Simulation summary

monoclinic HfZrO4 in Pc, No. 7, (010)-oriented surface, 15.0 Å thick film by DFT (LDA) => calculated direct gap E_g,dir 3.579 eV
MoSSe in Pnma, sheet, 4 layers by r2SCAN+D3(BJ) => nearest-neighbor distance averaged over all atoms 2.440 Å, thickness d from the bottommost to the topmost atom 22.70 Å, average layer-to-layer distance 6.429 Å